ωB97M-V//ωB97X-D3(BJ) gives gaseous Ta(NtBu)(NMe2) (name: (tert-butylimido)(dimethylamido)tantalum) an energy change on structural relaxation of the cation after vertical ionization of -0.12 eV and an energy change of the anion on relaxation from the neutral geometry of -0.26 eV.

ωB97M-V//ωB97X-D3(BJ) predicts that gaseous InCl(OH)2 (name: chlorodihydroxoindium) has an energy change on structural relaxation of the cation after vertical ionization of -1.08 eV and an energy change of the anion on relaxation from the neutral geometry of -1.09 eV.

ωB97M-V//ωB97X-D3(BJ) gives gaseous MnI(CO) (name: carbonyliodomanganese) an energy change on structural relaxation of the cation after vertical ionization of -0.51 eV.

ωB97M-V//ωB97X-D3(BJ) gives gaseous SiMe3I (name: iodotrimethylsilane) an energy change on structural relaxation of the cation after vertical ionization of -0.30 eV.